crystal  symmetry  case  theory  remark  result
CoSi  P213  randomly placed Si vacancies, 3.1 per 100 lattice sites, or 6% of the Si sites, begun with parallel moments  DFT-PBEsol  -  shortest Si–Si distance 2.58 Å; minimum interatomic distance r_min for Si-Co pairs 2.15 Å; shortest Co–Co distance 2.49 Å
IrSi  Pnma  randomly placed Ir atoms on Si sites, 6.0 per 100 lattice sites, or 12% of the Si sites  DFT-PBEsol  a cell changed shape, which a film might not allow  shortest Si–Si distance 2.61 Å; minimum interatomic distance r_min for Si-Ir pairs 2.31 Å; shortest Ir–Ir distance 2.45 Å
Rh  Fm-3m  Si randomly substituted for Rh, 5.8 for every 100 atomic sites of the perfect crystal  DFT-PBEsol  -  shortest Si–Si distance 2.90 Å; minimum interatomic distance r_min for Si-Rh pairs 2.45 Å; shortest Rh–Rh distance 2.57 Å
Pd2Si  P-62m  Pd randomly substituted for Si, defect-to-lattice-site ratio 5.8:100, corresponding to 17% of the silicon positions  DFT-PBEsol  many defects may have changed form on relaxing  shortest Si–Si distance 2.93 Å; minimum interatomic distance r_min for Si-Pd pairs 2.26 Å; shortest Pd–Pd distance 2.52 Å
Ta  Im-3m  Si randomly substituted for Ta, 12.0 for every 100 atomic sites of the perfect crystal  DFT-PBEsol  -  shortest Si–Si distance 2.65 Å; minimum interatomic distance r_min for Si-Ta pairs 2.48 Å; shortest Ta–Ta distance 2.64 Å
NTa  Fm-3m  Si randomly substituted for Ta, defect-to-lattice-site ratio 2.9:100, corresponding to 6% of the tantalum positions  DFT-PBEsol  the perfect host distorts too  shortest Si–Si distance 2.78 Å; minimum interatomic distance r_min for Si-Ta pairs 2.82 Å; minimum interatomic distance r_min for Si-N pairs 1.72 Å; shortest Ta–Ta distance 2.76 Å; minimum interatomic distance r_min for Ta-N pairs 2.10 Å; shortest N–N distance 2.56 Å
amorphous-phase Cu65Si35  -  melt-quench model  DFT-PBEsol  a learned potential made the glass  minimum Si–Si interatomic distance 2.31 Å; separation of the closest Si–Cu pair 2.27 Å; minimum Cu–Cu interatomic distance 2.36 Å
Ru  P6_3/mmc  Si randomly substituted for Ru, 3.1 for every 100 atomic sites of the perfect crystal  DFT-PBEsol  -  shortest Si–Si distance 2.75 Å; minimum interatomic distance r_min for Si-Ru pairs 2.56 Å; shortest Ru–Ru distance 2.59 Å